With r2SCAN, we obtain for a (3-1-21) slab of Co3NiAlSi3 (R3) (spin-paired calculation) a surface energy γ of 2.33 J m⁻². Calculations on KCuMoO4(OH) (Pnma) with HSE06 yield a calculated direct band gap of 4.04 eV. With r2SCAN+D4, we obtain for AuGeSb (P2_13) a bulk modulus of 90 GPa. Calculations on Ta2OsSi (P42/n) with r2SCAN yield a formation energy from the elements of -0.53 eV atom⁻¹. With r2SCAN, we obtain for a (110) slab of TiV2C (P4/nmm) a surface energy γ of 2.19 J m⁻². Calculations on TiNbNi2 (R3m) with r2SCAN yield a net magnetic moment μ of 0.12 μ_B/atom. Calculations on ZnNi3S4 (Pm-3n) with r2SCAN+rVV10 yield a mean atomic volume of 15.0 Å³/atom. Calculations on La2MgSiO6 (R-3) with r2SCANh yield a calculated direct band gap of 5.49 eV, a mass per unit volume of 6.44 g cm⁻³ and a formation energy with respect to competing phases of 38 meV/atom. With r2SCAN, we obtain for TaMo2C2 (Pbcn) a mean atomic volume of 11.9 Å³/atom. With r2SCAN, we obtain for B35 FeGe a mass per unit volume of 7.27 g cm⁻³, an energy of cohesion of 4.26 eV atom⁻¹ and a density of states at the Fermi energy of 0.642 per eV per atom. With r2SCAN, we obtain for Fe4C (I4/mmm) a mean atomic volume of 10.7 Å³/atom. With r2SCAN, we obtain for Zn2Sc2O5 (C2/c) a mass per unit volume of 4.54 g cm⁻³, a formation energy with respect to competing phases of 74 meV/atom and an energy of cohesion of 5.60 eV atom⁻¹.